First-principles data

Q: What does HSE give for the (0001) surface of Mg6In8Ga [R-3] (12.2 Å film) (remark: doubtful)?
A: The DOS near EF (about ±0.2 eV) is 0.300 states/eV per atom.

Task: estimate the DFT-LDA result for IrNiO₄(110) [I4₁md] (6.6 Å slab).
Answer: DOS near EF (about ±0.2 eV) 0.792 states/eV per atom and maximum atom-resolved spin moment 0.004 μB

Q: What does HSE12s give for Fe₅AlSi₄(110) [P4/mmm] (7.8 Å slab)?
A: The DOS near EF (about ±0.2 eV) is 0.210 states/eV per atom.

Q: What does r²SCAN give for the (10-10) surface of Be2Re [P63/mmc] (11.3 Å film)?
A: The DOS near EF (about ±0.2 eV) is 0.427 states/eV per atom.

Q: What does GGA-PBEsol give for a (100) thin film of ZrAu₂ (thickness ≈ 7 Å)?
A: The DOS near EF (about ±0.2 eV) is 0.830 states/eV per atom.

Task: estimate the r2SCAN+SOC result for CuSn₂(100) [Pnma] (10.7 Å slab).
Answer: DOS near EF (about ±0.2 eV) 0.395 states/eV per atom

Task: estimate the HISS result for LaNiCuSi2 [I-4m2].
Answer: DOS near EF (about ±0.2 eV) 0.305 states/eV per atom

Task: estimate the HSE12 result for Rh₅Ni(110) [P4/mmm] (5.7 Å slab) (remark: doubtful).
Answer: DOS near EF (about ±0.2 eV) 0.774 states/eV per atom

Task: estimate the HSE result for a (100) film of CaIr2GaSi (about 8 Å thick (on the ordered crystal's own axes)).
Answer: DOS near EF (about ±0.2 eV) 0.324 states/eV per atom

Task: estimate the GGA-PBEsol result for Co₃PdNi₃ [I4mm].
Answer: DOS near EF (about ±0.2 eV) 1.158 states/eV per atom, electron spin polarization in an energy window around EF -72.35 % and maximum atom-resolved spin moment 1.801 μB

Q: What does r²SCAN give for CeIr₂Ge₂(100) [P4/nmm] (8.4 Å slab)?
A: The DOS near EF (about ±0.2 eV) is 1.002 states/eV per atom, the electron spin polarization in an energy window around EF is 19.11 % and the maximum atom-resolved spin moment is 0.744 μB.

Task: estimate the GGA-PBEsol result for ordered GaAs₀.₅Sb₀.₅(001) [P2₁] (10.9 Å slab).
Answer: DOS near EF (about ±0.2 eV) 0.386 states/eV per atom